{"compound": "diffusion of the pair of substitutional Cu and a vacancy on Ti sites along the Σ5 (310)[001] symmetric tilt grain boundary in rock-salt TiN", "method": "DFT (r2SCAN)", "remark": "not checked against measurements", "segregation energy of the defect from the TiN lattice interior (negative = trapped at the boundary) [eV]": -1.55}